DFT results

monoclinic Ge1 Se3 Sn1 in P21/c by r2SCAN+rVV10 → b-axis hole mass m_h,b 0.57 m0, hole effective mass m_h* at 16° from [001] 0.85 m0, valence-band hole effective mass at an angle of 16° to the reciprocal axis a* 2.2 m0
triclinic Gd4 Hf3 O12 in P-1 by r2SCAN → effective mass of holes at an angle of 27° to [110] 10 m0, effective mass of holes at an angle of 5° to [101] 13 m0, effective hole mass at 23 degrees from the direction perpendicular to the a–c plane 22 m0
rhombohedral Ba1 Ca1 I1 Sb1 in R-3m by r2SCAN+rVV10 → basal-plane hole effective mass 6.4 m0, m*_h,∥c 9.6 m0
triclinic potassium metaarsenate in P-1 by r2SCAN → effective mass of holes in the [110] direction 6.9 m0, effective mass of holes at an angle of 4° to [1−10] 44 m0
rhombohedral Gd1 O6 Rh1 Sr3 in R-3c by r2SCAN → basal-plane hole effective mass 4.2 m0, m*_h,∥c 2.4 m0
monoclinic Ag1 Br3 Cd1 in P21/m by r2SCAN+rVV10 → hole eff. mass (6° from ab-plane normal) 2.8 m0, hole effective mass m_h* at 6° from [100] 5.5 m0, b-axis hole mass m_h,b 6.0 m0
C20H34N4O18U2 in P-1 by r2SCAN+rVV10 → effective hole mass at 16 degrees from the direction perpendicular to the a–c plane 36 m0
monoclinic C8H6S2 in P21/c by r2SCAN+rVV10 → hole effective mass m_h* at 2° from [001] 2.5 m0, b-axis hole mass m_h,b 3.9 m0, valence-band hole effective mass at an angle of 2° to the reciprocal axis a* 16 m0